Compound  System  Method  Remark  Result
complex of one sulfur vacancy and 2 fluorine atoms near the interface of amorphous HfO2 on single-layer WS2  1.5 Å into the monolayer WS2 from interface 1  HSE06+D3(BJ)  one site in one model; this method missed its lab check  A_iso(183W) of the atom with the highest spin population, q = -1 23.1 MHz
W on Ga's site with added H near the interface of amorphous Al2O3 on β-Ga2O3(-201)  7.0 Å into the β-Ga2O3 from interface 1  hybrid DFT (HSE06)  one site in one model; the passivant doesn't stay bonded at the defect; this method missed its lab check  A_iso(183W) of the atom with the highest spin population, q = +3 -97.1 MHz